DFT results

Calculations on Hg₆S₅Se (Cm, monoclinic) with DFT (r2SCAN) yield a lattice constant a of 7.317 Å, a lattice constant b of 4.229 Å, a lattice constant c of 20.90 Å, a density of 7.461 g/cm³, a mean distance to the nearest neighbour of 2.576 Å and a mean distance from Hg to its 4 nearest neighbours of 2.591 Å.